DFT-PBEsol predicts that TaSi2 (P6222) (C40 structure, in shear on (0001) along [01-10], other stresses relaxed) (remark: the same calculation in r2SCAN missed its lab check) has a τ_ideal (true shear stress, first peak) of 20.5 GPa.
DFT-PBEsol predicts that titanium trialuminide (TiAl3) (I4/mmm) (D0₂₂, shear (001)/[110], all other stress components relaxed) (remark: the same calculation in r2SCAN missed its lab check; in r2SCAN an instability sets in before the peak) has a τ_ideal (true shear stress, first peak) of 15.9 GPa.
DFT-r2SCAN gives an ordered alloy with Be on 1 of 8 In sites in InP (F-43m) (neutral In7BeP8 cell of symmetry F-43m, in shear on (111) along [11-2], other stresses relaxed) (remark: not checked against measurements; earlier instabilities weren't tested; the crystal gives way abruptly) a τ_ideal (true shear stress, first peak) of 4.94 GPa and an engineering shear strain γ_m corresponding to the stress maximum of 39.4 %.
DFT-PBEsol predicts that ruthenium monosilicide (RuSi) (Pm-3m) (under (110)[001] shear, all other stress components relaxed) (remark: the same calculation in r2SCAN missed its lab check; in r2SCAN an instability sets in before the peak) has a τ_ideal (true shear stress, first peak) of 17.2 GPa.
DFT-PBEsol gives lithium fluoride (LiF) (Fm-3m) (under (111)[11-2] shear, all other stress components relaxed) (remark: the same calculation in r2SCAN missed its lab check; in r2SCAN an instability sets in before the peak) a τ_ideal (true shear stress, first peak) of 10.8 GPa.
DFT-PBEsol gives an ordered alloy with Cd on 1 of 8 Ga sites in GaAs (F-43m) (neutral Ga7CdAs8 cell of symmetry F-43m, in shear on (111) along [11-2], other stresses relaxed) (remark: not checked against measurements; earlier instabilities weren't tested) a τ_ideal (true shear stress, first peak) of 4.45 GPa, an engineering shear strain γ_m corresponding to the stress maximum of 31.5 % and an ideal shear strength change (τ_alloy − τ_host)/τ_host of -11.7 %.
DFT-PBEsol gives silicon (Si) (P6_3/mmc) (hexagonal-diamond structure, in shear on (0001) along [1-100], other stresses relaxed) (remark: the same calculation in r2SCAN missed its lab check) a τ_ideal (true shear stress, first peak) of 7.70 GPa.
DFT-PBEsol gives GaP (F-43m) (in shear on (111) along [1-10], other stresses relaxed) (remark: the same calculation in r2SCAN missed its lab check) a τ_ideal (true shear stress, first peak) of 7.76 GPa.
RPBE gives Ti2AlC (P63/mmc) (MAX-phase structure, in shear on (0001) along [2-1-10], other stresses relaxed) (remark: the same calculation in r2SCAN missed its lab check) a τ_ideal (true shear stress, first peak) of 9.87 GPa.
DFT-r2SCAN gives niobium nitride (NbN) (Fm-3m) (under (111)[-1-12] shear, all other stress components relaxed) (remark: this method missed its lab check; in r2SCAN the structure is unstable, or nearly so, even before it's strained; earlier instabilities weren't tested) a τ_ideal (true shear stress, first peak) of 25.2 GPa and a normalized ideal shear strength τ_max/G of 0.189.
RPBE gives a periodically ordered alloy containing 1 Se_Ge per 16 Ge lattice sites in germanium (Ge) (Fd-3m) (charge-neutral Ge15Se cell with F-43m symmetry, sheared on the (111) plane in the [11-2] direction, remaining stresses relaxed to zero) (remark: not checked against measurements; earlier instabilities weren't tested) a τ_ideal (true shear stress, first peak) of 3.73 GPa, an engineering shear strain γ_m corresponding to the stress maximum of 31.5 % and an ideal shear strength change (τ_alloy − τ_host)/τ_host of -24.5 %.
DFT-r2SCAN predicts that zirconium carbide (ZrC) (Fm-3m) (under (111)[11-2] shear, all other stress components relaxed) (remark: this method missed its lab check; in r2SCAN an instability sets in before the peak) has a τ_ideal (true shear stress, first peak) of 49.9 GPa and a normalized ideal shear strength τ_max/G of 0.286.